LDA run on CrN3VZr [P3m1] finished: bulk modulus B = 300 GPa
r²SCAN run on CoPd4Ni8 [C2/m] finished: total magnetic moment per atom = 0.72 Bohr magnetons per atom
MACE-MPA-0 (machine-learned potential) run on BiCa2I [R-3m] finished: G_VRH = 9.83 GPa, polycrystalline Young's modulus (Hill) = 25.88 GPa, stiffness matrix element C11 = 39.50 GPa, stiffness matrix element C12 = 19.66 GPa, stiffness matrix element C13 = 14.30 GPa, stiffness matrix element C33 = 36.72 GPa
GFN1-xTB (tight binding) run on ordered In0.8Al0.2P0.8Sb0.2 [Imm2], (001) biaxial strain, ε = -3% finished: energy relative to the unstrained structure = 10.79 meV/atom, avg. in-plane stress (+ = tension) = -2.208 GPa
LDA (VWN) run on CdGeO3 [R-3c] finished: electron effective mass m* = 0.18 m_0
vdW-DF-cx run on B2CrNb [Amm2] finished: DOS near EF (about ±0.2 eV) = 0.534 states/eV per atom, average band velocity magnitude at EF = 3.765 10⁵ m/s
PBEsol run on GaMn3 [Pm-3m] (remark: doubtful: the cell is unstable against strain in DFT) finished: stiffness matrix element C11 = 182.5 GPa, stiffness matrix element C12 = 209.4 GPa, stiffness matrix element C44 = 127.0 GPa
HSE06 run on TlPrS2 [R-3m] finished: maximum site-projected spin moment = 1.893 μ_B
r²SCAN run on Mn2PtPdNi2 [P4/mmm], at 4 GPa finished: a-axis length = 2.771 Å, unit-cell edge length c = 10.27 Å, crystallographic density Dx = 11.14 g/cm^3, nearest-neighbor distance averaged over all atoms = 2.553 Å
HSEsol run on L12 AlPt3, (111) biaxial strain, ε = -1% finished: calculated electronic band gap = 0.00 eV
PBEsol run on nickel digermanide [Fm-3m] finished: E_form = -0.24 eV/atom
PBEsol run on actinium oxide [P-3m1], (0001) biaxial strain, ε = -2% finished: calculated electronic band gap = 3.45 eV
MACE-MPA-0 (machine-learned potential) run on cadmium metaniobate [Pbcn] finished: volume = 13.1 A^3/atom
HSE06 run on Cu4Si [I4/m], [110] axis strained uniaxially by -0.5% finished: DOS near EF (about ±0.2 eV) = 0.179 states/eV per atom
vdW-DF-C09 run on HfS6SnV [P312] finished: volume = 20.3 A^3/atom
MACE-MPA-0 (machine-learned potential) run on NiPt5Zn4 [P4/mmm] finished: E_form = -0.47 eV/atom